Calculated properties

Within DFT (LDA), a (110) film of ScNi (about 9 Å thick) is found to have a WF of 3.66 eV.
Within DFT-r2SCAN, TiVZn4(101) (P4/mmm) (film thickness 10.6 Å) is found to have a WF of 4.40 eV.